Simulation summary

At the binary-encounter-Bethe (BEB) theory on Hartree-Fock orbitals with an ωB97M-V threshold level, gaseous Ru(Me-amd)(CO)2 (name: dicarbonyl(N,N'-dimethylacetamidinato)ruthenium) (remark: not checked against measurements; Hartree-Fock's electronic state may differ from DFT's) shows a maximum of the total ionization cross section σ_ion(E) for electron collisions of 24.2 Å² and an electron impact energy at maximum σ_ion of 82 eV. According to binary-encounter-Bethe (BEB) theory on Hartree-Fock orbitals with an ωB97M-V threshold, gaseous SiMe3(CH2tBu) (name: trimethyl(neopentyl)silane) (remark: not checked against measurements) has a maximum of the total ionization cross section σ_ion(E) for electron collisions of 25.1 Å² and an electron impact energy at maximum σ_ion of 73 eV. According to binary-encounter-Bethe (BEB) theory on Hartree-Fock orbitals with an ωB97M-V threshold, gaseous RhBr(CO) (name: bromo(carbonyl)rhodium) (remark: not checked against measurements; Hartree-Fock's electronic state may differ from DFT's) has a maximum of the total ionization cross section σ_ion(E) for electron collisions of 11.9 Å² and an electron impact energy at maximum σ_ion of 72 eV. At the binary-encounter-Bethe (BEB) theory on Hartree-Fock orbitals with an ωB97M-V threshold level, gaseous Si(iPr)3 (name: triisopropylsilicon) (remark: not checked against measurements) shows a maximum of the total ionization cross section σ_ion(E) for electron collisions of 27.8 Å² and an electron impact energy at maximum σ_ion of 72 eV. According to binary-encounter-Bethe (BEB) theory on Hartree-Fock orbitals with an ωB97M-V threshold, gaseous Mo(NtBu)(NMe2) (name: (tert-butylimido)(dimethylamido)molybdenum) (remark: not checked against measurements; Hartree-Fock's electronic state may differ from DFT's) has a maximum of the total ionization cross section σ_ion(E) for electron collisions of 25.2 Å² and an electron impact energy at maximum σ_ion of 75 eV. According to binary-encounter-Bethe (BEB) theory on Hartree-Fock orbitals with an ωB97M-V threshold, gaseous Nb(OEt)5 (name: pentaethoxoniobium) (remark: not checked against measurements; Hartree-Fock's electronic state may differ from DFT's) has a maximum of the total ionization cross section σ_ion(E) for electron collisions of 38.1 Å² and an electron impact energy at maximum σ_ion of 83 eV. According to binary-encounter-Bethe (BEB) theory on Hartree-Fock orbitals with an ωB97M-V threshold, gaseous TiPhCl3 (name: trichloro(phenyl)titanium) (remark: not checked against measurements; Hartree-Fock's electronic state may differ from DFT's) has a maximum of the total ionization cross section σ_ion(E) for electron collisions of 23.7 Å² and an electron impact energy at maximum σ_ion of 74 eV. At the binary-encounter-Bethe (BEB) theory on Hartree-Fock orbitals with an ωB97M-V threshold level, gaseous ScCl2(SH) (name: dichloro(sulfanyl)scandium) (remark: not checked against measurements; Hartree-Fock's electronic state may differ from DFT's) shows a maximum of the total ionization cross section σ_ion(E) for electron collisions of 13.1 Å² and an electron impact energy at maximum σ_ion of 68 eV. At the binary-encounter-Bethe (BEB) theory on Hartree-Fock orbitals with an ωB97M-V threshold level, gaseous Mo(PH3) (name: (phosphine)molybdenum) (remark: not checked against measurements; Hartree-Fock's electronic state may differ from DFT's; a species has a lower, rearranged form) shows a maximum of the total ionization cross section σ_ion(E) for electron collisions of 11.6 Å² and an electron impact energy at maximum σ_ion of 56 eV. At the binary-encounter-Bethe (BEB) theory on Hartree-Fock orbitals with an ωB97M-V threshold level, gaseous RuO(OH)2 (name: dihydroxooxoruthenium) (remark: not checked against measurements; Hartree-Fock's electronic state may differ from DFT's; a ground state's spin is unsure) shows a maximum of the total ionization cross section σ_ion(E) for electron collisions of 9.03 Å² and an electron impact energy at maximum σ_ion of 97 eV. At the binary-encounter-Bethe (BEB) theory on Hartree-Fock orbitals with an ωB97M-V threshold level, gaseous AsO2Cl (name: chlorodioxoarsenic) (remark: not checked against measurements) shows a maximum of the total ionization cross section σ_ion(E) for electron collisions of 7.92 Å² and an electron impact energy at maximum σ_ion of 87 eV. At the binary-encounter-Bethe (BEB) theory on Hartree-Fock orbitals with an ωB97M-V threshold level, gaseous Sn(dmamp) (name: (1-dimethylamino-2-methyl-2-propoxo)tin) (remark: not checked against measurements) shows a maximum of the total ionization cross section σ_ion(E) for electron collisions of 23.2 Å² and an electron impact energy at maximum σ_ion of 72 eV. At the binary-encounter-Bethe (BEB) theory on Hartree-Fock orbitals with an ωB97M-V threshold level, gaseous GaHBr2 (name: dibromohydridogallium) (remark: not checked against measurements) shows a maximum of the total ionization cross section σ_ion(E) for electron collisions of 10.9 Å² and an electron impact energy at maximum σ_ion of 64 eV. At the binary-encounter-Bethe (BEB) theory on Hartree-Fock orbitals with an ωB97M-V threshold level, gaseous TaO(OMe) (name: methoxooxotantalum) (remark: not checked against measurements; Hartree-Fock's electronic state may differ from DFT's; spin-contaminated) shows a maximum of the total ionization cross section σ_ion(E) for electron collisions of 10.4 Å² and an electron impact energy at maximum σ_ion of 78 eV. According to binary-encounter-Bethe (BEB) theory on Hartree-Fock orbitals with an ωB97M-V threshold, gaseous Ge(OMe)3 (name: trimethoxogermanium) (remark: not checked against measurements) has a maximum of the total ionization cross section σ_ion(E) for electron collisions of 15.4 Å² and an electron impact energy at maximum σ_ion of 84 eV. At the binary-encounter-Bethe (BEB) theory on Hartree-Fock orbitals with an ωB97M-V threshold level, gaseous AcOEt (name: ethyl acetate) shows a maximum of the total ionization cross section σ_ion(E) for electron collisions of 12.1 Å². At the binary-encounter-Bethe (BEB) theory on Hartree-Fock orbitals with an ωB97M-V threshold level, gaseous SbOCl2 (name: dichlorooxoantimony) (remark: not checked against measurements) shows a maximum of the total ionization cross section σ_ion(E) for electron collisions of 10.8 Å² and an electron impact energy at maximum σ_ion of 72 eV. At the binary-encounter-Bethe (BEB) theory on Hartree-Fock orbitals with an ωB97M-V threshold level, gaseous Si(NMe2)3(OMe) (name: tris(dimethylamino)(methoxy)silane) (remark: not checked against measurements) shows a maximum of the total ionization cross section σ_ion(E) for electron collisions of 29.7 Å² and an electron impact energy at maximum σ_ion of 78 eV. According to binary-encounter-Bethe (BEB) theory on Hartree-Fock orbitals with an ωB97M-V threshold, gaseous SnMe(NMe2)3 (name: tris(dimethylamido)(methyl)tin) (remark: not checked against measurements) has a maximum of the total ionization cross section σ_ion(E) for electron collisions of 29.9 Å² and an electron impact energy at maximum σ_ion of 74 eV. According to binary-encounter-Bethe (BEB) theory on Hartree-Fock orbitals with an ωB97M-V threshold, gaseous AsHI (name: hydridoiodoarsenic) (remark: not checked against measurements) has a maximum of the total ionization cross section σ_ion(E) for electron collisions of 9.88 Å² and an electron impact energy at maximum σ_ion of 53 eV. At the binary-encounter-Bethe (BEB) theory on Hartree-Fock orbitals with an ωB97M-V threshold level, gaseous AsOCl3 (name: trichlorooxoarsenic) (remark: not checked against measurements) shows a maximum of the total ionization cross section σ_ion(E) for electron collisions of 12.7 Å² and an electron impact energy at maximum σ_ion of 78 eV. At the binary-encounter-Bethe (BEB) theory on Hartree-Fock orbitals with an ωB97M-V threshold level, gaseous GeF2(NH2)2 (name: diaminodifluorogermane) (remark: not checked against measurements) shows a maximum of the total ionization cross section σ_ion(E) for electron collisions of 8.95 Å² and an electron impact energy at maximum σ_ion of 95 eV. According to binary-encounter-Bethe (BEB) theory on Hartree-Fock orbitals with an ωB97M-V threshold, gaseous YH(OEt)2 (name: diethoxohydridoyttrium) (remark: not checked against measurements; Hartree-Fock's electronic state may differ from DFT's) has a maximum of the total ionization cross section σ_ion(E) for electron collisions of 18.3 Å² and an electron impact energy at maximum σ_ion of 78 eV. According to binary-encounter-Bethe (BEB) theory on Hartree-Fock orbitals with an ωB97M-V threshold, gaseous PCl2(NHtBu) (name: (tert-butylamino)dichlorophosphine) (remark: not checked against measurements) has a maximum of the total ionization cross section σ_ion(E) for electron collisions of 21.3 Å² and an electron impact energy at maximum σ_ion of 74 eV. According to binary-encounter-Bethe (BEB) theory on Hartree-Fock orbitals with an ωB97M-V threshold, gaseous HCNH (name: iminomethyl radical) has a maximum of the total ionization cross section σ_ion(E) for electron collisions of 4.27 Å². According to binary-encounter-Bethe (BEB) theory on Hartree-Fock orbitals with an ωB97M-V threshold, gaseous SiCl(OH)2 (name: chlorodihydroxosilicon) (remark: not checked against measurements) has a maximum of the total ionization cross section σ_ion(E) for electron collisions of 9.03 Å² and an electron impact energy at maximum σ_ion of 80 eV. At the binary-encounter-Bethe (BEB) theory on Hartree-Fock orbitals with an ωB97M-V threshold level, gaseous SiH(OH) (name: hydrido(hydroxo)silicon) (remark: not checked against measurements) shows a maximum of the total ionization cross section σ_ion(E) for electron collisions of 5.57 Å² and an electron impact energy at maximum σ_ion of 67 eV. At the binary-encounter-Bethe (BEB) theory on Hartree-Fock orbitals with an ωB97M-V threshold level, gaseous SbCl2(NCO) (name: dichloro(isocyanato)antimony) (remark: not checked against measurements) shows a maximum of the total ionization cross section σ_ion(E) for electron collisions of 13.4 Å² and an electron impact energy at maximum σ_ion of 76 eV. According to binary-encounter-Bethe (BEB) theory on Hartree-Fock orbitals with an ωB97M-V threshold, gaseous YCl2(NHMe) (name: dichloro(methylamido)yttrium) (remark: not checked against measurements; Hartree-Fock's electronic state may differ from DFT's) has a maximum of the total ionization cross section σ_ion(E) for electron collisions of 15.5 Å² and an electron impact energy at maximum σ_ion of 72 eV. According to binary-encounter-Bethe (BEB) theory on Hartree-Fock orbitals with an ωB97M-V threshold, gaseous Cr(CO)4 (name: tetracarbonylchromium) (remark: not checked against measurements; Hartree-Fock's electronic state may differ from DFT's) has a maximum of the total ionization cross section σ_ion(E) for electron collisions of 14.0 Å² and an electron impact energy at maximum σ_ion of 98 eV. At the binary-encounter-Bethe (BEB) theory on Hartree-Fock orbitals with an ωB97M-V threshold level, gaseous GaMe2(OEt) (name: ethoxodimethylgallium) (remark: not checked against measurements) shows a maximum of the total ionization cross section σ_ion(E) for electron collisions of 15.6 Å² and an electron impact energy at maximum σ_ion of 79 eV. According to binary-encounter-Bethe (BEB) theory on Hartree-Fock orbitals with an ωB97M-V threshold, gaseous Ge(OH)(dmamp) (name: (1-dimethylamino-2-methyl-2-propoxo)(hydroxo)germanium) (remark: not checked against measurements) has a maximum of the total ionization cross section σ_ion(E) for electron collisions of 23.5 Å² and an electron impact energy at maximum σ_ion of 79 eV.